Within r2SCAN, a Ga atom (with a share of the trapped electrons; neighbours O at 1.84, 1.96 and 2.04 Å; nearest metal In at 2.66 Å; 1.62 Å from the defect) at an O vacancy with one H 3.4 Å away (charge -1; as H on metal; the missing O was bonded to 3 In and 1 Zn; the metals nearest to the vacant site are Ga at 1.6 Å, In at 1.7 Å, In at 2.4 Å, Zn at 3.0 Å and In at 3.6 Å) in amorphous multicomponent oxide with In, Ga and Zn cations in a mole ratio of 2:1:1 (remark: such values missed their lab check; a learned potential made the glass; metals trap two of the electrons, and in HSE06 such forms are almost never as stable as charge +1) is found to have a ⁷¹Ga quadrupole coupling constant (C_Q) of -25.3 MHz and an EFG asymmetry parameter η of 0.78. Within LAK on r²SCAN geometries, a Ga atom (bonded to 4 O; 2.88 Å from the defect) at an O vacancy holding one H (charge +1; as H on metal; the missing O was bonded to 2 Ga and 1 Zn; nearest metals Ga at 1.7 Å, Zn at 3.0 Å, Ga at 3.0 Å, Ga at 3.2 Å and Ga at 3.5 Å) in amorphous oxide of Ga and Zn in the atomic ratio 2:1 (remark: such values missed their lab check; a learned potential made the glass; includes a lasting rearrangement of the glass) is found to have a ⁷¹Ga quadrupole coupling constant (C_Q) of 15.1 MHz. A Ga atom (bonded to 4 O at 1.80 to 1.91 Å) in amorphous oxide of Ga and Zn in the atomic ratio 5:1 (defect-free, quenched sample 6) was studied in HSE06 on r²SCAN geometries (remark: such values missed their lab check; a learned potential made the glass), where its ⁷¹Ga quadrupole coupling constant (C_Q) equals -10.0 MHz. Within LAK on r²SCAN geometries, a Ga atom (bonded to 4 O; 3.27 Å from the defect) at interstitial H (charge +1; as a hydroxyl; nearest metals Zn at 2.4 Å, Zn at 2.4 Å, Zn at 2.4 Å, Zn at 2.7 Å and Ga at 2.7 Å) in amorphous oxide of Ga and Zn in the atomic ratio 1:1 (remark: such values missed their lab check; a learned potential made the glass) is found to have a ⁷¹Ga quadrupole coupling constant (C_Q) of 15.3 MHz. Within r2SCAN, a Ga atom (bonded to 4 O; 3.57 Å from the defect) at an O vacancy holding two H (charge +2; as one H on metal and a hydroxyl; the missing O was bonded to 2 Ga and 1 Zn; nearest metals Ga at 1.8 Å, Ga at 1.9 Å, Zn at 2.6 Å, Ga at 2.9 Å and Ga at 3.7 Å) in amorphous multicomponent oxide with In, Ga and Zn cations in a mole ratio of 1:4:1 (remark: such values missed their lab check; a learned potential made the glass) is found to have a ⁷¹Ga quadrupole coupling constant (C_Q) of 19.1 MHz and an EFG asymmetry parameter η of 0.71. Within LAK on r²SCAN geometries, a Ga atom (neighbours O at 1.86, 1.89, 2.07 and 2.10 Å; H at 1.67 Å; nearest metal Zn at 2.83 Å; 1.67 Å from the defect) at an O vacancy holding one H (charge +1; as H on metal; the missing O was bonded to 1 Ga and 3 Zn; nearest metals Ga at 1.9 Å, Zn at 2.0 Å, Zn at 2.5 Å, Zn at 2.6 Å and Zn at 3.5 Å) in amorphous oxide of Ga and Zn in the atomic ratio 1:2 (remark: such values missed their lab check; a learned potential made the glass) is found to have a ⁷¹Ga quadrupole coupling constant (C_Q) of 13.7 MHz and an EFG asymmetry parameter η of 0.79. Within LAK on r²SCAN geometries, a Ga atom (bonded to 4 O; 3.14 Å from the defect) at an O vacancy (charge +2; the missing O was bonded to 1 In and 2 Ga; nearest metals Ga at 2.0 Å, In at 2.1 Å, In at 2.8 Å, Ga at 3.0 Å and Ga at 3.1 Å) in melt-quenched amorphous InGaZnO4 (quench rate 270 K/ps) (remark: such values missed their lab check; a learned potential made the glass) is found to have a ⁷¹Ga quadrupole coupling constant (C_Q) of 22.9 MHz. A Ga atom (bonded to 4 O; 3.43 Å from the defect) at an O vacancy (charge +2; the missing O was bonded to 1 In, 1 Ga and 1 Zn; nearest metals In at 2.3 Å, Zn at 2.7 Å, Zn at 2.7 Å, Ga at 3.2 Å and Ga at 3.4 Å) in amorphous multicomponent oxide with In, Ga and Zn cations in a mole ratio of 4:2:3 was studied in LAK on r²SCAN geometries (remark: such values missed their lab check; a learned potential made the glass; includes a lasting rearrangement of the glass), where its ⁷¹Ga quadrupole coupling constant (C_Q) equals 19.4 MHz.